DFT results

PBEsol + non-self-consistent spin-orbit coupling on rescaled r²SCAN geometries predicts that a free-standing [110] NW (diameter 0.48 nm) of OsSi [Pm-3m, #221] (6 atoms per repeat, as Os3Si3, 300 K, current along the wire) (remark: not checked against measurements; partly reconstructed from the ideal cut; very sensitive to the Fermi level) has a ballistic conductance (Fermi level shifted by -0.2 eV) of 1.26 G₀, a ballistic conductance (Fermi level shifted by -0.1 eV) of 1.02 G₀, a ballistic conductance (Fermi level shifted by +0.1 eV) of 2.12 G₀ and a ballistic conductance (Fermi level shifted by +0.2 eV) of 2.86 G₀. r2SCAN gives a free-standing [111] NW (diameter 0.42 nm) of TaN [Fm-3m, #225] (10 atoms per repeat, as Ta5N5, 300 K, current along the wire) (remark: not checked against measurements) a ballistic conductance (Fermi level shifted by -0.2 eV) of 0.0115 G₀, a ballistic conductance (Fermi level shifted by -0.1 eV) of 0.0002 G₀, a ballistic conductance (Fermi level shifted by +0.1 eV) of 0.0002 G₀ and a ballistic conductance (Fermi level shifted by +0.2 eV) of 0.0075 G₀.